Computed values

Q: What does RPBE give for the Hf6N(2-1-11) surface (No. 162)?
A: The energy of hydrogen adsorption with the revised Perdew–Burke–Ernzerhof (RPBE) functional is -1.065 eV.

Task: estimate the RPBE result for the (110) surface of zinc-blende InSb (F-43m) (remark: relaxed again to a volume 9% larger than its try's).
Answer: energy of hydrogen adsorption with the revised Perdew–Burke–Ernzerhof (RPBE) functional 0.89 eV

Task: estimate the RPBE result for the MgNi4As2(211) surface (No. 136).
Answer: energy of hydrogen adsorption with the revised Perdew–Burke–Ernzerhof (RPBE) functional -0.43 eV, CH3 adsorption energy (RPBE) 0.85 eV and ΔE_H* − ΔE_CH3* from RPBE -1.28 eV

Task: estimate the RPBE result for the (001) surface of Cu2MgSnTe4 (I-42m) (remark: relaxed again to a volume 9% larger than its try's).
Answer: energy of hydrogen adsorption with the revised Perdew–Burke–Ernzerhof (RPBE) functional 1.03 eV

Q: What does RPBE give for the (100) surface of Ti4C3N (Pm-3m)?
A: The energy of hydrogen adsorption with the revised Perdew–Burke–Ernzerhof (RPBE) functional is -0.15 eV, the OH adsorption energy (RPBE) is 0.018 eV and the ΔE_H* − ΔE_OH* from RPBE is -0.17 eV.

Q: What does RPBE give for the BaZnOSe(010) surface (No. 63)?
A: The energy of hydrogen adsorption with the revised Perdew–Burke–Ernzerhof (RPBE) functional is 1.94 eV.

Task: estimate the RPBE result for the Pd6Ag5Sn(001) surface (No. 10).
Answer: energy of hydrogen adsorption with the revised Perdew–Burke–Ernzerhof (RPBE) functional -0.21 eV

Task: estimate the RPBE result for Zr2O (No. 149) (remark: −0.84 eV on another face).
Answer: energy of hydrogen adsorption with the revised Perdew–Burke–Ernzerhof (RPBE) functional -1.10 eV

Task: estimate the RPBE result for the AcPtAl(111) surface (No. 198) (slab: large).
Answer: energy of hydrogen adsorption with the revised Perdew–Burke–Ernzerhof (RPBE) functional -0.572 eV

Q: What does RPBE give for the Zr4N3(31-1) surface (No. 12)?
A: The energy of hydrogen adsorption with the revised Perdew–Burke–Ernzerhof (RPBE) functional is -0.55 eV, the OH adsorption energy (RPBE) is -1.492 eV and the ΔE_H* − ΔE_OH* from RPBE is 0.94 eV.

Q: What does RPBE give for the HgAu2SiSe2S2(100) surface (No. 5) (remark: relaxed again to a b axis 14% longer than its try's)?
A: The energy of hydrogen adsorption with the revised Perdew–Burke–Ernzerhof (RPBE) functional is 0.84 eV.

Task: estimate the RPBE result for the spinel CuCo2Se4(100) surface.
Answer: energy of hydrogen adsorption with the revised Perdew–Burke–Ernzerhof (RPBE) functional 0.08 eV

Q: What does RPBE give for the (010) surface of MgZn3O4 (Pmn21)?
A: The energy of hydrogen adsorption with the revised Perdew–Burke–Ernzerhof (RPBE) functional is 0.22 eV.

Task: estimate the RPBE result for Pd5B (No. 14).
Answer: energy of hydrogen adsorption with the revised Perdew–Burke–Ernzerhof (RPBE) functional -0.27 eV, OH adsorption energy (RPBE) -0.14 eV and ΔE_H* − ΔE_OH* from RPBE -0.12 eV

Q: What does RPBE give for the Hf2PSe2(0001) surface (No. 166)?
A: The energy of hydrogen adsorption with the revised Perdew–Burke–Ernzerhof (RPBE) functional is 1.19 eV.

Task: estimate the RPBE result for the (111) surface of Pt (Fm-3m).
Answer: energy of hydrogen adsorption with the revised Perdew–Burke–Ernzerhof (RPBE) functional -0.33 eV, energy of oxygen adsorption with the revised Perdew–Burke–Ernzerhof (RPBE) functional 1.50 eV and difference in energy of adsorption (H minus O) at the GGA-RPBE level -1.82 eV

Task: estimate the RPBE result for the Zr2NiGa3(20-1) surface (No. 8).
Answer: energy of hydrogen adsorption with the revised Perdew–Burke–Ernzerhof (RPBE) functional -0.34 eV, energy of nitrogen adsorption with the revised Perdew–Burke–Ernzerhof (RPBE) functional -1.35 eV and difference in energy of adsorption (H minus N) at the GGA-RPBE level 1.02 eV

Q: What does RPBE give for the Dy2Mn12P7(10-10) surface (No. 174)?
A: The energy of hydrogen adsorption with the revised Perdew–Burke–Ernzerhof (RPBE) functional is -0.96 eV.

Task: estimate the RPBE result for the Cu4Sn(121) surface (No. 87).
Answer: energy of hydrogen adsorption with the revised Perdew–Burke–Ernzerhof (RPBE) functional -0.13 eV

Task: estimate the RPBE result for the MgPtIn(111) surface (No. 216).
Answer: energy of hydrogen adsorption with the revised Perdew–Burke–Ernzerhof (RPBE) functional -0.23 eV, OH adsorption energy (RPBE) -0.56 eV and ΔE_H* − ΔE_OH* from RPBE 0.33 eV

Q: What does RPBE give for AgZn2InTe4 (No. 121) (remark: relaxed again to a volume 9% larger than its try's)?
A: The energy of hydrogen adsorption with the revised Perdew–Burke–Ernzerhof (RPBE) functional is 1.30 eV.

Task: estimate the RPBE result for the Cu7Au6(0001) surface (No. 166).
Answer: energy of hydrogen adsorption with the revised Perdew–Burke–Ernzerhof (RPBE) functional -0.04 eV, energy of sulfur adsorption with the revised Perdew–Burke–Ernzerhof (RPBE) functional -0.33 eV and difference in energy of adsorption (H minus S) at the GGA-RPBE level 0.29 eV

Q: What does RPBE give for the Fe6CoAl(001) surface (No. 123)?
A: The energy of hydrogen adsorption with the revised Perdew–Burke–Ernzerhof (RPBE) functional is -0.308 eV, the CO adsorption energy (RPBE) is -1.58 eV and the ΔE_H* − ΔE_CO* from RPBE is 1.28 eV.

Task: estimate the RPBE result for the (100) surface of TbFe4Al8 (I4/mmm).
Answer: energy of hydrogen adsorption with the revised Perdew–Burke–Ernzerhof (RPBE) functional -0.56 eV, energy of nitrogen adsorption with the revised Perdew–Burke–Ernzerhof (RPBE) functional -1.31 eV and difference in energy of adsorption (H minus N) at the GGA-RPBE level 0.75 eV